organosilicate glass (SiCOH) with 25% of its bridges as Si-CH<sub>2</sub>-Si (Si<sub>32</sub>C<sub>16</sub>O<sub>48</sub>H<sub>32</sub> model), reaction Si-C + CH3OH → Si-OCH3 + H-C of one molecule with one Si-C bond, scission of one 1.84 Å bond chosen for its low-energy product, with 3 O and 1 C around the attacked silicon and 2 H and 2 Si around the leaving carbon, whose other bonds lie 106°, 111° and 117° from it
functional: r²SCAN on r²SCAN+rVV10 geometries
remark: the same calculation in r2SCAN+rVV10 missed its lab check on reaction energies; the glass is a bond-switching model
reaction energy (from the free gas and the empty glass, negative if favourable): -1.00 eV

GaN(0001), with three F for every four top Ga atoms, etch step *GaF2 + HF(g) → *GaF2-F + H (on 1 N) (HF splitting its H-F bond), 1.05 nm² cell
functional: ωB97M-V//r²SCAN+rVV10
remark: not checked against measurements; the polar slab has an unscreened field
activation barrier (from the adsorbed state): 1.54 eV
transition-state energy (relative to the separated reactants): 0.38 eV

monoclinic ZrO<sub>2</sub>, Ta<sub>Zr</sub>–N<sub>O</sub>, charge -1, spin 1/2, on the O site with 4 Zr at a mean 2.21 Å, about C1 symmetry, nucleus: O with 3 Zr at 2.15 to 2.28 Å and 1 Ta at 2.26 Å, 2.26 Å from the atom with the most spin
functional: PBEsol on HSE06 geometries
isotropic ¹⁷O hyperfine coupling a: 0.62 MHz
axial ¹⁷O hyperfine coupling b (A∥ = a + 2b): -3.01 MHz
quadrupole coupling eQVzz/h of ¹⁷O: 0.81 MHz
net spin on the atom (in its Voronoi cell): 0.029 electrons

Al<sub>3</sub>InP<sub>4</sub> in P-43m, no. 215, Li<sub>In</sub>, atomically ordered alloy
functional: DD-RSH-CAM
distance from the Li atom to its nearest neighbour, P (charge 0): 2.37 Å
displacement of the Li atom from the lattice site (charge 0): 0.04 Å
distance from the Li atom to its nearest neighbour, P (charge -1): 2.37 Å
displacement of the Li atom from the lattice site (charge -1): 0.05 Å
distance from the Li atom to its nearest neighbour, P (charge -2): 2.40 Å
displacement of the Li atom from the lattice site (charge -2): 0.00 Å

Si(110) with adsorbed H covering the rest of the surface, band of the bend of SiH bonded to three Si (2 modes per cell) beside the reacting site before the step H2O(g) → OH* + H* (at two bonded surface atoms (bare Si and bare Si)), cell area 1.3 nm²
functional: DFT-PBEsol
remark: not checked against measurements
infrared intensity (per cell, field normal to the surface): 0.8 km/mol

a free-standing (101) film of 6 cation layers cut from polar orthorhombic (Pmn21) HfO2, indexed on a 3.4 × 5.1 × 3.8 Å cell, with 1 H2O taken up on each face per 26 Å² cell, faces named by its polarization as cut
functional: r²SCAN+rVV10
remark: not checked against measurements; the film left that phase as it relaxed, and what it became depends on the search
mean bond length in cation layer 1 (counted from the polarization's positive face): 2.082 Å
mean bond length in cation layer 2 (counted from the polarization's positive face): 2.130 Å
mean bond length in cation layer 3 (counted from the polarization's positive face): 2.142 Å
mean bond length in cation layer 4 (counted from the polarization's positive face): 2.142 Å
mean bond length in cation layer 5 (counted from the polarization's positive face): 2.137 Å
mean bond length in cation layer 6 (counted from the polarization's positive face): 2.115 Å

In-Zn-O in the amorphous phase (In:Zn at. ratio 1:1), O atom (bonded to 2 In and 2 Zn at 1.96 to 2.23 Å), quenched structure 6, no defects
functional: HSE06 on r²SCAN geometries
remark: such values missed their lab check; a learned potential made the glass; the sign means little, as η is near 1
quadrupole coupling C_Q of ¹⁷O: 1.81 MHz

ZnO, H<sub>i</sub>–N<sub>O</sub>, N↑ − N↓ equivalent to 1 μB at q = +3 and 0 μB at q = +2
functional: DD-r²SCAN
remark: one charge is never the lowest (negative U); the pair isn't bound at some charges; such values missed their lab check
relaxation energy (charge +3, from the geometry of charge +2): 1.20 eV
Huang Rhys factor (charge +3, from the geometry of charge +2): 35
effective phonon energy (charge +3, along the +3/+2 configuration coordinate): 31 meV
relaxation energy (charge +2, from the geometry of charge +3): 1.41 eV
Huang Rhys factor (charge +2, from the geometry of charge +3): 40
effective phonon energy (charge +2, along the +3/+2 configuration coordinate): 32 meV